Computed values

When rhombohedral Cs₃As₄P₃ (R3) is calculated with DD-r2SCANH with spin-orbit coupling, the theoretical band gap is 2.06 eV.